Calculated properties

1. cuprite copper(I) oxide, V_{O}–V_{O} center: HSE06 E(0/-1) - E_VBM 1.89 eV, E_CBM - E(0/-1) 0.14 eV
2. monoclinic zirconium dioxide [P2_1/c], Cl_{O}–V_{Zr} center: PBE0 (remark: Cl_O–v_Zr can rearrange into a lower defect) E(-1/-3) - E_VBM 2.40 eV
3. chalcopyrite zinc germanium arsenide [I-42d], Sb_{Ge}: r2SCAN with HSE06 band edges (remark: further charges may be stable) E(+1/0) - E_VBM 1.03 eV, E_CBM - E(+1/0) 0.00 eV
4. Li4Ca(BO3)2 [Pnnm], H_{i}: r2SCAN with HSE06 band edges E(+1/-1) - E_VBM 3.78 eV, E_CBM - E(+1/-1) 2.91 eV
5. Ag2Ta4O11 [R-3c], F_{O}, 36f site, fractional coordinates 0.03, 0.28, 0.53: HSE06 (remark: further charges may be stable) E(+1/0) - E_VBM 4.13 eV, E_CBM - E(+1/0) 0.00 eV
6. m-hafnia, Nb_{Hf}–Si_{Hf} center: PBE0 E(+2/+1) - E_VBM 0.85 eV, E(+1/0) - E_VBM 4.45 eV, E(0/-1) - E_VBM 4.79 eV, E(-1/-2) - E_VBM 5.26 eV, E(-2/-3) - E_VBM 5.63 eV
7. La4SiO8 [Pnma], Si_{i}: HSE06 (remark: further charges may be stable) E(+4/+2) - E_VBM 3.26 eV, E_CBM - E(+4/+2) 2.44 eV, E(+2/0) - E_VBM 4.02 eV, E_CBM - E(+2/0) 1.68 eV
8. M-type lutetium tantalate, Ta_{i}: DD-RSH-CAM E(+1/0) - E_VBM 5.09 eV, E_CBM - E(+1/0) 1.84 eV, E(0/-1) - E_VBM 5.43 eV, E_CBM - E(0/-1) 1.51 eV
9. strontium indium sulfide [Fddd], Li_{Sr}, 8b position, fractional coordinates 0.12, 0.12, 0.62: DD-RSH-CAM (remark: further charges may be stable) E(0/-1) - E_VBM 0.74 eV, E_CBM - E(0/-1) 3.09 eV
10. CuIn2PS2 [I-4m2], V_{P}: r2SCAN with HSE06 band edges E(0/-1) - E_VBM 0.05 eV, E_CBM - E(0/-1) 0.93 eV
11. Ba2HfO4 [I4/mmm], interstitial O: r2SCAN with HSE06 band edges E(0/-2) - E_VBM 2.47 eV, E_CBM - E(0/-2) 2.38 eV
12. K2CdO2 [Pbcn], interstitial K: HSE06 E(+1/0) - E_VBM 2.67 eV, E_CBM - E(+1/0) 0.06 eV
13. zinc blende Si0.5Ge0.5, V_{Si}–V_{Si} center, compositionally ordered alloy: r2SCAN (remark: v_Si–v_Si(+1) can rearrange into a lower defect; v_Si–v_Si(0) can rearrange into a lower defect; v_Si–v_Si can rearrange into a lower defect) E(+1/0) - E_VBM -0.02 eV
14. monoclinic aluminium niobate, Al_{i}: HSE06 E(+3/+1) - E_VBM 3.50 eV, E_CBM - E(+3/+1) 1.17 eV, E(+1/0) - E_VBM 3.80 eV, E_CBM - E(+1/0) 0.87 eV
15. Nb2Se9 [P-1], N_{Se}, on the 2i (0.08, 0.84, 0.17) site: HSE06 E(+1/0) - E_VBM 0.41 eV, E_CBM - E(+1/0) 1.07 eV, E(0/-1) - E_VBM 1.12 eV, E_CBM - E(0/-1) 0.36 eV
16. AgCuHgSiS4 [I-4], V_{Ag}: DD-RSH-CAM E(0/-1) - E_VBM 0.06 eV, E_CBM - E(0/-1) 1.84 eV
17. Y3BiSe6 [P2_1/m], V_{Y}, 2e site (0.34, 0.25, 0.92): HSE06 (remark: further charges may be stable) E(+3/+1) - E_VBM 0.44 eV, E_CBM - E(+3/+1) 1.70 eV, E(+1/-3) - E_VBM 0.76 eV, E_CBM - E(+1/-3) 1.39 eV
18. AgInSeS [Cc], Sr_{Ag}: r2SCAN+rVV10 with HSE06 band edges E(+1/0) - E_VBM 1.21 eV, E_CBM - E(+1/0) 0.01 eV
19. Ba3W2O9 [R-3c], interstitial H: HSE06 E(+1/-1) - E_VBM 3.95 eV, E_CBM - E(+1/-1) 1.06 eV
20. ordered In0.5Al0.5N [Pna2_1], V_{N}, Wyckoff position 4a (0.1, 0.15, 0.41): r2SCAN with HSE06 band edges E(+3/+2) - E_VBM 0.62 eV, E_CBM - E(+3/+2) 2.16 eV, E(+2/+1) - E_VBM 0.68 eV, E_CBM - E(+2/+1) 2.10 eV, E(+1/0) - E_VBM 2.75 eV, E_CBM - E(+1/0) 0.03 eV
21. α-aluminum oxide [R-3c], C_{O}–Zr_{Al} center: PBE0 (remark: C_O–Zr_Al(-2) is lower with its parts further apart; C_O–Zr_Al(-2) has rearranged away from the named sites; the host may rearrange around C_O–Zr_Al(-2); C_O–Zr_Al(-3) has rearranged away from the named sites; the host may rearrange around C_O–Zr_Al(-3)) E(-2/-3) - E_VBM 8.44 eV
22. rutile stannic oxide [P4_2/mnm], N_{O}–H_{i} center: HSE06 E(+2/+1) - E_VBM 0.50 eV, E_CBM - E(+2/+1) 2.34 eV, E(+1/0) - E_VBM 0.62 eV, E_CBM - E(+1/0) 2.22 eV
23. Sr2B5O9(OH)·H2O [P1], Be_{B}, Wyckoff position 1a (0.35, 0.16, 0.42): HSE06 E(0/-1) - E_VBM 1.22 eV, E_CBM - E(0/-1) 5.74 eV
24. double perovskite tricalcium tungstate, V_{O}, 4e site (0.17, 0.18, 0.45): DD-RSH-CAM (remark: further charges may be stable) E(+2/+1) - E_VBM 4.82 eV, E_CBM - E(+2/+1) 1.36 eV, E(+1/0) - E_VBM 4.88 eV, E_CBM - E(+1/0) 1.30 eV